Computed values

Task: estimate the ωB97M-V//ωB97X-D3(BJ) result for the gas-phase insertion Pt(CH3)3Cp + SiF2 → Pt(SiF2CH3)(CH3)2Cp (remark: spin-contaminated).
Answer: Eckart tunneling factor at the highest transition state (100 °C) 1, Eckart tunneling factor at the highest transition state (200 °C) 1, Eckart tunneling factor at the highest transition state (300 °C) 1 and Eckart tunneling factor at the highest transition state (400 °C) 1

Task: estimate the ωB97M-V//ωB97X-D3(BJ) result for the gas-phase abstraction Sc(Me-amd)3 + CH3 → Sc(CH3NC(CH3)NCH2)(Me-amd)2 + CH4 (Me-amd: N,N'-dimethylacetamidinate).
Answer: Eckart tunneling factor at the highest transition state (100 °C) 4.1, Eckart tunneling factor at the highest transition state (200 °C) 2.4, Eckart tunneling factor at the highest transition state (300 °C) 1.8 and Eckart tunneling factor at the highest transition state (400 °C) 1.5

Q: What does ωB97M-V//ωB97X-D3(BJ) give for the homogeneous gas-phase protolytic reaction between In(CH$_{3}$O)$_{2}$(CH$_{3}$) and CH$_{3}$OH producing In(CH$_{3}$O)$_{3}$ and CH$_{4}$?
A: The Eckart tunneling factor at the highest transition state (100 °C) is 5.3, the Eckart tunneling factor at the highest transition state (200 °C) is 2.6, the Eckart tunneling factor at the highest transition state (300 °C) is 1.9 and the Eckart tunneling factor at the highest transition state (400 °C) is 1.6.

Q: What does ωB97M-V//ωB97X-D3(BJ) give for the gas-phase protolysis Ir(CH2CHCHCH2)Cp + CH3OH → Ir(CH2CHCHCH2)(CH3O) + CpH?
A: The Eckart tunneling factor at the highest transition state (100 °C) is 1, the Eckart tunneling factor at the highest transition state (200 °C) is 1, the Eckart tunneling factor at the highest transition state (300 °C) is 1 and the Eckart tunneling factor at the highest transition state (400 °C) is 1.

Task: estimate the ωB97M-V//ωB97X-D3(BJ) result for the gas-phase abstraction Ir(Me-amd)(CO)$_{2}$ + OH → Ir(CH$_{3}$NC(CH$_{2}$)NCH$_{3}$)(CO)$_{2}$ + H$_{2}$O (Me-amd: N,N'-dimethylacetamidinate).
Answer: Eckart tunneling factor at the highest transition state (100 °C) 1, Eckart tunneling factor at the highest transition state (200 °C) 1, Eckart tunneling factor at the highest transition state (300 °C) 1 and Eckart tunneling factor at the highest transition state (400 °C) 1

Task: estimate the ωB97M-V//ωB97X-D3(BJ) result for the gas-phase ligand exchange Rh(hfac)(CO)2 + SiH2Cl2 → RhCl(CO)2 + SiH2ClOC(CF3)(CHC(CF3)(O)) (hfac: hexafluoroacetylacetonate).
Answer: Eckart tunneling factor at the highest transition state (100 °C) 1, Eckart tunneling factor at the highest transition state (200 °C) 1, Eckart tunneling factor at the highest transition state (300 °C) 1 and Eckart tunneling factor at the highest transition state (400 °C) 1

Q: What does ωB97M-V//ωB97X-D3(BJ) (ωB97X-V for some structures) give for the gas-phase reaction WCl5 + cyclo[OSiH2OSiH2OSiH2OSiH2] → W(OSiH2OSiH2OSiH2OSiH2Cl)Cl4 (second reactant: a molecular model of a siloxane ring of four Si; surface modeled: silica)?
A: The Eckart tunneling factor at the highest transition state (100 °C) is 1, the Eckart tunneling factor at the highest transition state (200 °C) is 1, the Eckart tunneling factor at the highest transition state (300 °C) is 1 and the Eckart tunneling factor at the highest transition state (400 °C) is 1.

Task: estimate the ωB97M-V//ωB97X-D3(BJ) result for the gas-phase reaction between SiH$_{3}$N(CH$_{3}$)$_{2}$ and CF$_{3}$ yielding SiH$_{3}$N(CH$_{2}$)(CH$_{3}$) and CHF$_{3}$ by abstraction.
Answer: Eckart tunneling factor at the highest transition state (100 °C) 2.3, Eckart tunneling factor at the highest transition state (200 °C) 1.7, Eckart tunneling factor at the highest transition state (300 °C) 1.5 and Eckart tunneling factor at the highest transition state (400 °C) 1.3

Q: What does ωB97M-V//ωB97X-D3(BJ) give for the gas-phase ligand exchange AlH(CH3)2 + SiCl(CH3)3 → AlH(CH3)Cl + Si(CH3)4?
A: The Eckart tunneling factor at the highest transition state (100 °C) is 1, the Eckart tunneling factor at the highest transition state (200 °C) is 1, the Eckart tunneling factor at the highest transition state (300 °C) is 1 and the Eckart tunneling factor at the highest transition state (400 °C) is 1.

Q: What does ωB97M-V//ωB97X-D3(BJ) give for the gas-phase ligand exchange MoBr4 + BCl3 → MoBr3Cl + BBrCl2?
A: The Eckart tunneling factor at the highest transition state (100 °C) is 1, the Eckart tunneling factor at the highest transition state (200 °C) is 1, the Eckart tunneling factor at the highest transition state (300 °C) is 1 and the Eckart tunneling factor at the highest transition state (400 °C) is 1.

Task: estimate the ωB97M-V//ωB97X-D3(BJ) result for the gas-phase protolysis Ni(EtCp)2 + HI → Ni(EtCp)I + EtCpH (EtCpH: 1-ethylcyclopentadiene).
Answer: Eckart tunneling factor at the highest transition state (100 °C) 2.1, Eckart tunneling factor at the highest transition state (200 °C) 1.6, Eckart tunneling factor at the highest transition state (300 °C) 1.4 and Eckart tunneling factor at the highest transition state (400 °C) 1.2

Q: What does ωB97M-V//ωB97X-D3(BJ) give for the gas-phase oxidative addition of HI to Ir(CH$_{2}$CHCH$_{2}$)(CO)$_{3}$ to form IrH(CH$_{2}$CHCH$_{2}$)I(CO)$_{3}$?
A: The Eckart tunneling factor at the highest transition state (100 °C) is 1, the Eckart tunneling factor at the highest transition state (200 °C) is 1, the Eckart tunneling factor at the highest transition state (300 °C) is 1 and the Eckart tunneling factor at the highest transition state (400 °C) is 1.

Q: What does ωB97M-V//ωB97X-D3(BJ) give for the gas-phase oxidative addition Ir[MeNC(Me)NMe](CO)$_{2}$ + CH$_{3}$CH$_{2}$I → Ir[MeNC(Me)NMe](C$_{2}$H$_{5}$)I(CO)$_{2}$ (Me-amd: N,N'-dimethylacetamidinate)?
A: The Eckart tunneling factor at the highest transition state (100 °C) is 1.2, the Eckart tunneling factor at the highest transition state (200 °C) is 1.1, the Eckart tunneling factor at the highest transition state (300 °C) is 1.1 and the Eckart tunneling factor at the highest transition state (400 °C) is 1.

Task: estimate the ωB97M-V//ωB97X-D3(BJ) result for the gas-phase protolysis MoF5 + H2O2 → Mo(OOH)F4 + HF.
Answer: Eckart tunneling factor at the highest transition state (100 °C) 0.83, Eckart tunneling factor at the highest transition state (200 °C) 0.85, Eckart tunneling factor at the highest transition state (300 °C) 0.86 and Eckart tunneling factor at the highest transition state (400 °C) 0.88

Task: estimate the ωB97M-V//ωB97X-D3(BJ) result for the gas-phase oxidative addition of SiHCl$_{3}$ to NiCl$_{2}$ to form NiH(SiCl$_{3}$)Cl$_{2}$.
Answer: Eckart tunneling factor at the highest transition state (100 °C, triplet path) 1, Eckart tunneling factor at the highest transition state (200 °C, triplet path) 1, Eckart tunneling factor at the highest transition state (300 °C, triplet path) 1 and Eckart tunneling factor at the highest transition state (400 °C, triplet path) 1

Q: What does ωB97M-V//ωB97X-D3(BJ) give for the gas-phase protolysis Pt(CH3)CpI2 + HI → PtCpI3 + CH4?
A: The Eckart tunneling factor at the highest transition state (100 °C) is 1.5, the Eckart tunneling factor at the highest transition state (200 °C) is 1.3, the Eckart tunneling factor at the highest transition state (300 °C) is 1.2 and the Eckart tunneling factor at the highest transition state (400 °C) is 1.1.

Q: What does ωB97M-V//ωB97X-D3(BJ) give for the gas-phase protolysis MoO2(acac)2 + HI → MoO2(acac)I + Hacac (Hacac: acetylacetone (enol), acac: acetylacetonate)?
A: The Eckart tunneling factor at the highest transition state (100 °C) is 1, the Eckart tunneling factor at the highest transition state (200 °C) is 1, the Eckart tunneling factor at the highest transition state (300 °C) is 1 and the Eckart tunneling factor at the highest transition state (400 °C) is 1.

Q: What does ωB97M-V//ωB97X-D3(BJ) give for the gas-phase protolysis VOCl3 + HN(CH3)2 → VO(N(CH3)2)Cl2 + HCl?
A: The Eckart tunneling factor at the highest transition state (100 °C) is 1.9, the Eckart tunneling factor at the highest transition state (200 °C) is 1.5, the Eckart tunneling factor at the highest transition state (300 °C) is 1.3 and the Eckart tunneling factor at the highest transition state (400 °C) is 1.2.